Compound  Symmetry  Case  Method  Theoretical bandgap energy [eV]
tetragonal K$_{2}$CaH$_{4}$  I4/mmm, #139  -  HSE  4.59
Mn2Pd2Ni3  C2/m  -  PBEsol+DMFT  0.00
hexagonal PtMo$_{2}$Se$_{2}$Te$_{4}$  P-6m2, #187  (0001)-plane biaxial strain: -1%  HSE  0.00
cubic VRhTe  F-43m, #216  -  GGA-PBEsol  0.00